gas-phase reaction Hf(CH3)2Cp2 + SiH3OH → Hf(OSiH3)(CH3)2Cp + CpH, second reactant: a molecular model of a lone silanol, in its smallest model; surface modeled: silica by transition-state theory with Eckart tunneling on ωB97M-V//ωB97X-D3(BJ) (remark: not checked against measurements; part of the path wasn't followed, so the barrier may be higher) -> log₁₀ of the rate coefficient in cm³ molecule⁻¹ s⁻¹ at 100 °C in the high-pressure limit -24.6, log₁₀ of the rate coefficient in cm³ molecule⁻¹ s⁻¹ at 200 °C in the high-pressure limit -22.7, log₁₀ of the rate coefficient in cm³ molecule⁻¹ s⁻¹ at 300 °C in the high-pressure limit -21.4, log₁₀ of the rate coefficient in cm³ molecule⁻¹ s⁻¹ at 400 °C in the high-pressure limit -20.4
O-atom transfer MoO2Cl2(g) + CO(g) → MoOCl2(g) + CO2(g) by transition-state theory with Eckart tunneling on CCSD(T)//ωB97X-D3(BJ) (remark: the same calculation in ωB97M-V missed its lab check on rates; needs a change of spin, so may be far slower; its basis overbinds saddles with such heavy atoms, so the barrier is probably too low) -> log10 of the high-pressure-limit rate constant (cm³ molecule⁻¹ s⁻¹) for the singlet pathway at 100 °C -33.3, log10 of the high-pressure-limit rate constant (cm³ molecule⁻¹ s⁻¹) for the singlet pathway at 200 °C -29.1, log10 of the high-pressure-limit rate constant (cm³ molecule⁻¹ s⁻¹) for the singlet pathway at 300 °C -26.4, log10 of the high-pressure-limit rate constant (cm³ molecule⁻¹ s⁻¹) for the singlet pathway at 400 °C -24.4
the gas-phase protolysis WCl6 + (CH3)2NNH2 → W(CH3N(CH3)NH)Cl5 + HCl by transition-state theory with Eckart tunneling on r2SCAN-D4//ωB97X-D3(BJ) (remark: the same calculation in ωB97M-V missed its lab check on rates) -> log₁₀ of the rate coefficient in cm³ molecule⁻¹ s⁻¹ at 100 °C in the high-pressure limit -26.0, log₁₀ of the rate coefficient in cm³ molecule⁻¹ s⁻¹ at 200 °C in the high-pressure limit -23.8, log₁₀ of the rate coefficient in cm³ molecule⁻¹ s⁻¹ at 300 °C in the high-pressure limit -22.3, log₁₀ of the rate coefficient in cm³ molecule⁻¹ s⁻¹ at 400 °C in the high-pressure limit -21.3
gas-phase formation of SiHCl2NHN(CH3)2 and HCl from SiHCl3 and (CH3)2NNH2 by protonolysis by transition-state theory with Eckart tunneling on r2SCAN-D4//ωB97X-D3(BJ) (remark: the same calculation in ωB97M-V missed its lab check on rates) -> log₁₀ of the rate coefficient in cm³ molecule⁻¹ s⁻¹ at 100 °C in the high-pressure limit -21.5, log₁₀ of the rate coefficient in cm³ molecule⁻¹ s⁻¹ at 200 °C in the high-pressure limit -20.2, log₁₀ of the rate coefficient in cm³ molecule⁻¹ s⁻¹ at 300 °C in the high-pressure limit -19.4, log₁₀ of the rate coefficient in cm³ molecule⁻¹ s⁻¹ at 400 °C in the high-pressure limit -18.7
gas-phase reaction Al(CH3)3 + HOSiH2OSiH2OH → Al(OSiH2OSiH2OH)(CH3)2 + CH4, path: proton relay through the neighboring OH; second reactant: a molecular model of a pair of neighbouring silanols; surface modeled: silica by transition-state theory with Eckart tunneling on ωB97M-V//ωB97X-D3(BJ) (remark: not checked against measurements; the direct proton transfer may be lower; overstated, as the saddle lies below the reactants) -> log₁₀ of the rate coefficient in cm³ molecule⁻¹ s⁻¹ at 100 °C in the high-pressure limit -12.0, log₁₀ of the rate coefficient in cm³ molecule⁻¹ s⁻¹ at 200 °C in the high-pressure limit -12.8, log₁₀ of the rate coefficient in cm³ molecule⁻¹ s⁻¹ at 300 °C in the high-pressure limit -13.3, log₁₀ of the rate coefficient in cm³ molecule⁻¹ s⁻¹ at 400 °C in the high-pressure limit -13.6
gas-phase reaction NH3 + Si(OCH3)(OSiH3)3 → CH3OH + Si(NH2)(OSiH3)3, second reactant: a molecular model of a methoxy group; surface modeled: silica by transition-state theory with Eckart tunneling on ωB97M-V//ωB97X-D3(BJ) (remark: not checked against measurements) -> log₁₀ of the rate coefficient in cm³ molecule⁻¹ s⁻¹ at 100 °C in the high-pressure limit -33.5, log₁₀ of the rate coefficient in cm³ molecule⁻¹ s⁻¹ at 200 °C in the high-pressure limit -29.6, log₁₀ of the rate coefficient in cm³ molecule⁻¹ s⁻¹ at 300 °C in the high-pressure limit -27.0, log₁₀ of the rate coefficient in cm³ molecule⁻¹ s⁻¹ at 400 °C in the high-pressure limit -25.1
Ga(CH3)3 + OH → Ga(CH2)(CH3)2 + H2O (abstraction, gas phase) by transition-state theory with Eckart tunneling on ωB97M-V//ωB97X-D3(BJ) (remark: in ωB97M-V at 300 °C it's limited by collisions, so only an upper bound; overstated, as the saddle lies below the reactants) -> log₁₀ of the rate coefficient in cm³ molecule⁻¹ s⁻¹ at 100 °C in the high-pressure limit -9.2, log₁₀ of the rate coefficient in cm³ molecule⁻¹ s⁻¹ at 200 °C in the high-pressure limit -9.2, log₁₀ of the rate coefficient in cm³ molecule⁻¹ s⁻¹ at 300 °C in the high-pressure limit -9.3, log₁₀ of the rate coefficient in cm³ molecule⁻¹ s⁻¹ at 400 °C in the high-pressure limit -9.4
gas-phase ligand exchange Rh(C2H4)2Cp + Al(CH3)3 → Rh(C2H4)2(CH3) + Al(CH3)2Cp by transition-state theory with Eckart tunneling on PW6B95-D3(BJ)//ωB97X-D3(BJ) (remark: not checked against measurements) -> log₁₀ of the rate coefficient in cm³ molecule⁻¹ s⁻¹ at 100 °C in the high-pressure limit -27.3, log₁₀ of the rate coefficient in cm³ molecule⁻¹ s⁻¹ at 200 °C in the high-pressure limit -25.0, log₁₀ of the rate coefficient in cm³ molecule⁻¹ s⁻¹ at 300 °C in the high-pressure limit -23.4, log₁₀ of the rate coefficient in cm³ molecule⁻¹ s⁻¹ at 400 °C in the high-pressure limit -22.3
gas-phase reaction SiCl(CH3)3 + B(OH)(OSiH3)2 → Si(CH3)3(OB(OSiH3)2) + HCl, second reactant: a molecular model of boron's hydroxyl; surface modeled: silica by transition-state theory with Eckart tunneling on ωB97M-V//ωB97X-D3(BJ) (remark: not checked against measurements) -> log₁₀ of the rate coefficient in cm³ molecule⁻¹ s⁻¹ at 100 °C in the high-pressure limit -32.2, log₁₀ of the rate coefficient in cm³ molecule⁻¹ s⁻¹ at 200 °C in the high-pressure limit -28.7, log₁₀ of the rate coefficient in cm³ molecule⁻¹ s⁻¹ at 300 °C in the high-pressure limit -26.4, log₁₀ of the rate coefficient in cm³ molecule⁻¹ s⁻¹ at 400 °C in the high-pressure limit -24.7
gas-phase formation of Ga(CH3)2I and CH4 from Ga(CH3)3 and HI by protonolysis by transition-state theory with Eckart tunneling on ωB97M-V//ωB97X-D3(BJ) (remark: this method missed its lab check on rates) -> log₁₀ of the rate coefficient in cm³ molecule⁻¹ s⁻¹ at 100 °C in the high-pressure limit -16.6, log₁₀ of the rate coefficient in cm³ molecule⁻¹ s⁻¹ at 200 °C in the high-pressure limit -15.9, log₁₀ of the rate coefficient in cm³ molecule⁻¹ s⁻¹ at 300 °C in the high-pressure limit -15.3, log₁₀ of the rate coefficient in cm³ molecule⁻¹ s⁻¹ at 400 °C in the high-pressure limit -14.9
the gas-phase protolysis Si(CH3)3(N(CH3)2) + HI → SiI(CH3)3 + HN(CH3)2 by transition-state theory with Eckart tunneling on ωB97M-V//ωB97X-D3(BJ) (remark: this method missed its lab check on rates; overstated, as the saddle lies below the reactants) -> log₁₀ of the rate coefficient in cm³ molecule⁻¹ s⁻¹ at 100 °C in the high-pressure limit -16.8, log₁₀ of the rate coefficient in cm³ molecule⁻¹ s⁻¹ at 200 °C in the high-pressure limit -16.3, log₁₀ of the rate coefficient in cm³ molecule⁻¹ s⁻¹ at 300 °C in the high-pressure limit -16.0, log₁₀ of the rate coefficient in cm³ molecule⁻¹ s⁻¹ at 400 °C in the high-pressure limit -15.7
gas-phase reaction MoCl5 + cyclo[OSiH2OSiH2] → Mo(OSiH2OSiH2Cl)Cl4, second reactant: a molecular model of a siloxane ring of two Si; surface modeled: silica by transition-state theory with Eckart tunneling on PW6B95-D3(BJ)//ωB97X-D3(BJ) (remark: not checked against measurements; overstated, as the saddle lies below the reactants) -> log₁₀ of the rate coefficient in cm³ molecule⁻¹ s⁻¹ at 100 °C in the high-pressure limit -9.9, log₁₀ of the rate coefficient in cm³ molecule⁻¹ s⁻¹ at 200 °C in the high-pressure limit -10.8, log₁₀ of the rate coefficient in cm³ molecule⁻¹ s⁻¹ at 300 °C in the high-pressure limit -11.5, log₁₀ of the rate coefficient in cm³ molecule⁻¹ s⁻¹ at 400 °C in the high-pressure limit -11.9
gas-phase reaction CoCp(CO)2 + SiH(NH2)3 → CoH(CO)2 + Si(NH2)3(cyclo[CHCHCHCHCH]), second reactant: a molecular model of a hydride on nitride; surface modeled: silicon nitride by transition-state theory with Eckart tunneling on r2SCAN-D4//ωB97X-D3(BJ) (remark: not checked against measurements; another of the model's groups binds in the highest saddle, which may lie too low; needs a change of spin, so may be far slower) -> log10(k_∞/cm³ molecule⁻¹ s⁻¹) at 100 °C on the triplet surface -39.7, log10(k_∞/cm³ molecule⁻¹ s⁻¹) at 200 °C on the triplet surface -33.1, log10(k_∞/cm³ molecule⁻¹ s⁻¹) at 300 °C on the triplet surface -29.7, log10(k_∞/cm³ molecule⁻¹ s⁻¹) at 400 °C on the triplet surface -27.5
gas-phase reaction WCl5 + Si(OCH3)(OSiH3)3 → W(OSi(OSiH3)3)Cl4 + CH3Cl, second reactant: a molecular model of a methoxy group; surface modeled: silica by transition-state theory with Eckart tunneling on PBE0-D3(BJ)//ωB97X-D3(BJ) (remark: not checked against measurements; strong spin-orbit coupling is left out) -> log₁₀ of the rate coefficient in cm³ molecule⁻¹ s⁻¹ at 100 °C in the high-pressure limit -27.1, log₁₀ of the rate coefficient in cm³ molecule⁻¹ s⁻¹ at 200 °C in the high-pressure limit -24.7, log₁₀ of the rate coefficient in cm³ molecule⁻¹ s⁻¹ at 300 °C in the high-pressure limit -23.1, log₁₀ of the rate coefficient in cm³ molecule⁻¹ s⁻¹ at 400 °C in the high-pressure limit -22.0
the gas-phase reaction MoCl5 + SiH(OSiH3)3 → Mo(Si(OSiH3)3)Cl4 + HCl, second reactant: a molecular model of a hydride; surface modeled: silica by transition-state theory with Eckart tunneling on r2SCAN-D4//ωB97X-D3(BJ) (remark: not checked against measurements; another of the model's groups binds in the highest saddle, which may lie too low) -> log₁₀ of the rate coefficient in cm³ molecule⁻¹ s⁻¹ at 100 °C in the high-pressure limit -25.6, log₁₀ of the rate coefficient in cm³ molecule⁻¹ s⁻¹ at 200 °C in the high-pressure limit -23.6, log₁₀ of the rate coefficient in cm³ molecule⁻¹ s⁻¹ at 300 °C in the high-pressure limit -22.2, log₁₀ of the rate coefficient in cm³ molecule⁻¹ s⁻¹ at 400 °C in the high-pressure limit -21.2
reaction TiF4(g) + SiHCl3(g) → Ti(SiCl3)F3(g) + HF(g) by transition-state theory with Eckart tunneling on ωB97M-V//ωB97X-D3(BJ) (remark: not checked against measurements) -> log₁₀ of the rate coefficient in cm³ molecule⁻¹ s⁻¹ at 100 °C in the high-pressure limit -45.2, log₁₀ of the rate coefficient in cm³ molecule⁻¹ s⁻¹ at 200 °C in the high-pressure limit -38.7, log₁₀ of the rate coefficient in cm³ molecule⁻¹ s⁻¹ at 300 °C in the high-pressure limit -34.4, log₁₀ of the rate coefficient in cm³ molecule⁻¹ s⁻¹ at 400 °C in the high-pressure limit -31.3
the gas-phase protolysis MoOF4 + N2H4 → MoO(NH2NH)F3 + HF by transition-state theory with Eckart tunneling on PBE0-D3(BJ)//ωB97X-D3(BJ) (remark: the same calculation in ωB97M-V missed its lab check on rates) -> log₁₀ of the rate coefficient in cm³ molecule⁻¹ s⁻¹ at 100 °C in the high-pressure limit -13.9, log₁₀ of the rate coefficient in cm³ molecule⁻¹ s⁻¹ at 200 °C in the high-pressure limit -14.1, log₁₀ of the rate coefficient in cm³ molecule⁻¹ s⁻¹ at 300 °C in the high-pressure limit -14.1, log₁₀ of the rate coefficient in cm³ molecule⁻¹ s⁻¹ at 400 °C in the high-pressure limit -14.2
formation of ScBr2 and HBr from ScBr3 and a free H atom via gas-phase abstraction by transition-state theory with Eckart tunneling on ωB97M-V//ωB97X-D3(BJ) (remark: not checked against measurements; in ωB97M-V at 300 °C it's limited by the products' separation, so only an upper bound; overstated, as the saddle lies below the reactants) -> log₁₀ of the rate coefficient in cm³ molecule⁻¹ s⁻¹ at 100 °C in the high-pressure limit -14.0, log₁₀ of the rate coefficient in cm³ molecule⁻¹ s⁻¹ at 200 °C in the high-pressure limit -12.6, log₁₀ of the rate coefficient in cm³ molecule⁻¹ s⁻¹ at 300 °C in the high-pressure limit -11.8, log₁₀ of the rate coefficient in cm³ molecule⁻¹ s⁻¹ at 400 °C in the high-pressure limit -11.1
gas-phase reaction SiCl(CH3)3 + Si(NH2)3 → Si(CH3)3 + SiCl(NH2)3, second reactant: a molecular model of a K centre, which is a threefold Si with an unpaired electron; surface modeled: silicon nitride by transition-state theory with Eckart tunneling on r2SCAN-D4//ωB97X-D3(BJ) (remark: not checked against measurements) -> log₁₀ of the rate coefficient in cm³ molecule⁻¹ s⁻¹ at 100 °C in the high-pressure limit -22.1, log₁₀ of the rate coefficient in cm³ molecule⁻¹ s⁻¹ at 200 °C in the high-pressure limit -20.7, log₁₀ of the rate coefficient in cm³ molecule⁻¹ s⁻¹ at 300 °C in the high-pressure limit -19.7, log₁₀ of the rate coefficient in cm³ molecule⁻¹ s⁻¹ at 400 °C in the high-pressure limit -19.0
gas-phase reaction HCl + Si(NH2)3 → H + SiCl(NH2)3, second reactant: a molecular model of a K centre, which is a threefold Si with an unpaired electron; surface modeled: silicon nitride by transition-state theory with Eckart tunneling on PBE0-D3(BJ)//ωB97X-D3(BJ) (remark: not checked against measurements) -> log₁₀ of the rate coefficient in cm³ molecule⁻¹ s⁻¹ at 100 °C in the high-pressure limit -16.2, log₁₀ of the rate coefficient in cm³ molecule⁻¹ s⁻¹ at 200 °C in the high-pressure limit -15.5, log₁₀ of the rate coefficient in cm³ molecule⁻¹ s⁻¹ at 300 °C in the high-pressure limit -15.0, log₁₀ of the rate coefficient in cm³ molecule⁻¹ s⁻¹ at 400 °C in the high-pressure limit -14.7
oxidative addition RhCl(CO)(g) + N2H4(g) → Rh(NH2)2Cl(CO)(g) by transition-state theory with Eckart tunneling on PBE0-D3(BJ)//ωB97X-D3(BJ) (remark: the same calculation in ωB97M-V missed its lab check on rates; part of the path wasn't followed, so the barrier may be higher; needs a change of spin, so may be far slower; a far lower saddle may exist; may be far slower at low pressure; another path may be far faster) -> log10(k_∞/cm³ molecule⁻¹ s⁻¹) at 100 °C on the triplet surface -21.1, log10(k_∞/cm³ molecule⁻¹ s⁻¹) at 200 °C on the triplet surface -19.5, log10(k_∞/cm³ molecule⁻¹ s⁻¹) at 300 °C on the triplet surface -18.4, log10(k_∞/cm³ molecule⁻¹ s⁻¹) at 400 °C on the triplet surface -17.6
gas-phase reaction Hf(CH3)2Cp2 + Si(OH)2(OSiH3)2 → Hf(OSi(OH)(OSiH3)2)(CH3)Cp2 + CH4, second reactant: a molecular model of a geminal silanol; surface modeled: silica by transition-state theory with Eckart tunneling on r2SCAN-D4//ωB97X-D3(BJ) (remark: not checked against measurements) -> log₁₀ of the rate coefficient in cm³ molecule⁻¹ s⁻¹ at 100 °C in the high-pressure limit -17.8, log₁₀ of the rate coefficient in cm³ molecule⁻¹ s⁻¹ at 200 °C in the high-pressure limit -17.9, log₁₀ of the rate coefficient in cm³ molecule⁻¹ s⁻¹ at 300 °C in the high-pressure limit -18.0, log₁₀ of the rate coefficient in cm³ molecule⁻¹ s⁻¹ at 400 °C in the high-pressure limit -18.0
gas-phase reaction MoOF4 + Si(OH)(CH3)(OSiH3)2 → MoO(OSi(CH3)(OSiH3)2)F3 + HF, second reactant: a molecular model of a silanol beside a methyl; surface modeled: a low-k organosilicate by transition-state theory with Eckart tunneling on r2SCAN-D4//ωB97X-D3(BJ) (ωB97X-V for some structures) (remark: not checked against measurements) -> log₁₀ of the rate coefficient in cm³ molecule⁻¹ s⁻¹ at 100 °C in the high-pressure limit -15.7, log₁₀ of the rate coefficient in cm³ molecule⁻¹ s⁻¹ at 200 °C in the high-pressure limit -15.8, log₁₀ of the rate coefficient in cm³ molecule⁻¹ s⁻¹ at 300 °C in the high-pressure limit -15.8, log₁₀ of the rate coefficient in cm³ molecule⁻¹ s⁻¹ at 400 °C in the high-pressure limit -15.8
the gas-phase addition WOF4 + HCl → W(OH)ClF4 by transition-state theory with Eckart tunneling on PW6B95-D3(BJ)//ωB97X-D3(BJ) (remark: not checked against measurements; may be far slower at low pressure) -> log₁₀ of the rate coefficient in cm³ molecule⁻¹ s⁻¹ at 100 °C in the high-pressure limit -24.3, log₁₀ of the rate coefficient in cm³ molecule⁻¹ s⁻¹ at 200 °C in the high-pressure limit -22.0, log₁₀ of the rate coefficient in cm³ molecule⁻¹ s⁻¹ at 300 °C in the high-pressure limit -20.4, log₁₀ of the rate coefficient in cm³ molecule⁻¹ s⁻¹ at 400 °C in the high-pressure limit -19.3